1. methylated amorphous SiO2 (a model of SiOCH), with 2.8 Si-CH3 and 1.4 OH per nm², reaction O-H* + Mo(C6H6)2 → O-Mo(C6H6)(C6H6·H)*, 1.45 nm² cell: rev-vdW-DF2//r2SCAN+rVV10 (remark: r2SCAN+rVV10 missed its lab check on barriers; a lower path may exist; a structure isn't fully relaxed; one patch of a glass that a learned potential made; the slab may have a lower form) energy of the transition state with respect to the separated reactants 0.78 eV